When the transition state of the gas-phase protolysis Rh(CH2CHCH2)(CO)2 + HBr → RhBr(CO)2 + CH3CHCH2 (singlet path) is calculated with ωB97X-D3(BJ), the breaking rhodium–carbon bond distance is 2.10 angstrom, the MBO of the breaking Rh–C bond is 1.68, the breaking hydrogen–bromine bond distance is 1.79 angstrom, the MBO of the breaking H–Br bond is 0.42, the length of the forming Rh–Br bond is 2.70 angstrom and the Mayer bond index for the forming Rh-Br bond is 0.43.
We ran ωB97X-D3(BJ) on the product complex of the gas-phase protolysis Rh(CH2CHCHCH2)Cp + CH3SH → Rh(CH2CHCHCH2)(CH3S) + CpH (S = 0) and found that its Rh–C separation for the bond that undergoes scission in the reaction is 2.14 angstrom, its MBO of the Rh–C bond that breaks in the reaction is 2.24, its H–S separation for the bond that undergoes scission in the reaction is 2.62 angstrom, its MBO of the H–S bond that breaks in the reaction is 0.00, its distance between the Rh and S atoms that become bonded in the reaction is 2.39 angstrom and its Mayer bond order (MBO) of the Rh–S bond created during the reaction is 0.84.
We ran ωB97X-D3(BJ) on the transition state of the gas-phase ligand exchange Rh(EtCp)(CO)2 + AlCl3 → RhCl(CO)2 + Al(EtCp)Cl2 (2-step reaction in the singlet state, step 2) and found that its Rh–C separation for the bond that undergoes scission in the reaction is 2.68 angstrom, its MBO of the Rh–C bond that breaks in the reaction is 0.41, its Al–Cl separation for the bond that undergoes scission in the reaction is 2.21 angstrom, its MBO of the Al–Cl bond that breaks in the reaction is 0.77, its distance between the Rh and Cl atoms that become bonded in the reaction is 2.41 angstrom and its Mayer bond order (MBO) of the Rh–Cl bond created during the reaction is 0.47.
When the product complex of the gas-phase protolysis Rh(C2H4)2Cp + CH3CH2OH → Rh(CH3CH2O)(C2H4)2 + CpH (S = 0) is calculated with ωB97X-D3(BJ), the Rh–C separation for the bond that undergoes scission in the reaction is 2.21 angstrom, the MBO of the Rh–C bond that breaks in the reaction is 1.10, the H–O separation for the bond that undergoes scission in the reaction is 4.75 angstrom, the MBO of the H–O bond that breaks in the reaction is 0.00, the distance between the Rh and O atoms that become bonded in the reaction is 1.96 angstrom and the Mayer bond order (MBO) of the Rh–O bond created during the reaction is 0.60.
When the gas-phase formation of Rh(PH2)(CO)2 and CH3CHCH2 from Rh(CH2CHCH2)(CO)2 and PH3 by protonolysis is calculated with ωB97X-D3(BJ), the R_Rh–C (reacting bond in reactant 1) is 2.17 angstrom, the Mayer bond order (MBO) of the reactive Rh–C bond in the first reactant is 1.51, the net charge on the Rh atom in reactant 1 by Hirshfeld partitioning is 0.16 e, the length of the reacting H–P bond in the second reactant is 1.42 angstrom and the H–P Mayer bond order in the second reactant (reacting bond) is 0.98.